Computed values

low-density a-InGaZnO4 model with ρ = 5.24 g·cm⁻³, O atom (bonded to 1 In, 1 Ga and 1 Zn at 1.80 to 2.17 Å) (the lower in coupling of 2 such), defect-free, quenched sample 6; r2SCAN with semicore states (remark: such values missed their lab check; a learned potential made the glass; the sign means little, as η is near 1); C_Q(¹⁷O): 4.34 MHz
θ-TaN(0001), with a full layer of NH in the places of the next N, HfCl4 adsorbed, 0.89 nm² cell; RPBE//r2SCAN+rVV10 (remark: not checked against measurements; its electronic state is in doubt); molecular adsorption energy (negative if bound): 0.57 eV
reaction NbH2Cp2* → NbHCp2* + H* on Si-terminated NbSi2(10-12); rev-vdW-DF2; transition-state Nb–H bond length for the bond being broken: 2.60 Å; magnitude of the imaginary vibrational wavenumber at the saddle point, slab kept rigid: 512 1/cm; net Bader charge on the adsorbate in the activated complex: 0.00 e; zero-point vibrational energy correction to the forward reaction barrier: -0.07 eV
InGaZnO4 (R3m) with Ti on 11.1% of the Zn sites (1.4×10²¹ cm⁻³), crystal with Ga and Zn in separate layers, periodic array of neutral dopants, at the undoped r2SCAN lattice, no spin-orbit coupling; DFT-r2SCAN (remark: the same calculation in HSE06 missed its lab check; dopant states pin the Fermi level, so the carrier count is an estimate); cc component of the optical mass tensor for undoped host bands rigidly filled to the same electron density: 0.649 mₑ; m*_opt ⊥ c (undoped host, rigid bands, same n): 0.463 mₑ
reaction AlH2* + CuI* → AlH2I* + Cu* on Cu(111); optB88-vdW//rev-vdW-DF2 (remark: this method puts whole depositions too far uphill); reaction energy at infinite separation of the adsorbed species: -0.02 eV
La-doped ferroelectric ZrO2 (Pca21, 6.25% cation substitution, 1.56% of O sites vacant for charge compensation) with dopants filling adjacent (001) cation planes one after another, stress-free, Zr30La2O63 cell, single domain, axis 1 the long one and 3 along the polarization as counted from fluorite; DFT (LDA) (remark: not checked against measurements); piezoelectric charge constant d33: -4.8 pm/V; piezoelectric charge constant d31: 1.2 pm/V; piezoelectric charge constant d32: -5.2 pm/V; piezoelectric charge constant d15: -1.8 pm/V; piezoelectric charge constant d24: 9.7 pm/V; thin-film piezoelectric coefficient d33,f along c, substrate-clamped: -6.03 pm/V
gas-phase dissociative attachment (e + CF2ClCF2Cl → Cl + CF2ClCF2⁻, anion made up of weakly associated fragments), parent molecule: 1,2-dichlorotetrafluoroethane; CCSD(T)//ωB97X-D3(BJ) (remark: not checked against measurements); thermochemical threshold at 0 K: 1.11 eV
amorphous indium gallium zinc oxide with an atomic ratio of In:Ga:Zn = 2:1:1, metal with a share of the trapped electrons at interstitial H (charge -1; with two electrons trapped on metals); LAK ΔSCF on r2SCAN geometries (remark: not checked against measurements; a learned potential made the glass; some sites may ionize in a larger cell; some sites aren't minima in HSE06; most sites include a lasting rearrangement of the glass; most sites are probably less stable than at charge +1); 1σ spread of the Ga 2p core-level binding-energy shift over 5 sites where that atom is Ga: 0.28 eV